{"formula": "K2PdBr4F2", "sg": "C2/m", "xc": "r²SCAN+rVV10", "quadrupole coupling size (Br) [MHz]": 401, "highest NQR line (Br) [MHz]": 201, "field gradient Vzz (F) [×10²¹ V/m²]": 21.5, "field gradient's asymmetry (F)": 0.01}
{"formula": "Na2ZnB2O5", "sg": "C2/c", "xc": "r²SCAN", "formation energy [eV/atom]": -2.3}
{"formula": "tetragonal SnGaPdIrSr", "sg": "P4/nmm", "case": "193Ir Mössbauer spectrum", "xc": "r²SCAN", "isomer shift against Ir metal (Ir) [mm/s]": -0.85}
{"formula": "rhombohedral Ga2CuMgSc4", "sg": "R-3m", "xc": "r²SCAN", "colour CIELAB (L*)": 77, "colour CIELAB (a*)": 1, "colour CIELAB (b*)": 1, "colour CIELAB (C*)": 1}
{"formula": "YRh4Bi", "sg": "F-43m", "xc": "r²SCAN", "states at the Fermi level [per eV per atom]": 0.48}
{"formula": "orthorhombic AuYLa2", "sg": "Imm2", "xc": "r²SCAN", "plasma frequency [eV]": 2.88, "rms Fermi velocity [×10⁵ m/s]": 2.96, "resistivity times mean free path [×10⁻¹⁶ Ω m²]": 19.1, "lowest plasma frequency [eV]": 2.63, "highest plasma frequency [eV]": 3.07, "resistivity times mean free path along best axis [×10⁻¹⁶ Ω m²]": 16.5}
{"formula": "SrMgF4", "sg": "P21/c", "xc": "r²SCAN shifted to the HSE06 gap", "onset of direct absorption at 1 per μm [eV]": 9.09, "calculated onset above band gap [eV]": 0.08, "onset of direct absorption at 10 per μm [eV]": 9.76, "direct absorption at 589 nm [per μm]": 0.00, "efficiency of an ideal solar cell 0.5 μm thick by direct absorption [%]": 0.0}
{"formula": "Ca2IrAl", "sg": "R3m", "case": "193Ir Mössbauer spectrum", "xc": "r²SCAN+rVV10", "isomer shift against Ir metal (Ir) [mm/s]": 1.79}
{"formula": "monoclinic Ta3HfLaO11", "sg": "C2", "xc": "r²SCAN + SOC", "valence spin splitting [meV]": 0.00, "valence spin splitting coefficient α [eV Å]": 0.12, "conduction spin splitting [meV]": 48}
{"formula": "La2GeSi", "sg": "Amm2", "xc": "r²SCAN", "absorption of a small sphere in water (400 to 700 nm) [μm²/μm³]": 13, "absorption of a small sphere in water (700 to 1350 nm) [μm²/μm³]": 6.1}
{"formula": "Sc4GaSnN2", "sg": "P-6m2", "xc": "r²SCAN", "states at Fermi level with spin-orbit coupling [per eV per atom]": 0.43}
{"formula": "rhombohedral Ta2CrSe2S4", "sg": "R3m", "xc": "r²SCAN+rVV10", "mean Bader basin volume (Cr) [Å³]": 10.2, "mean Bader basin volume (Ta) [Å³]": 12.6, "mean Bader basin volume (Se) [Å³]": 25.3, "mean Bader basin volume (S) [Å³]": 23.3}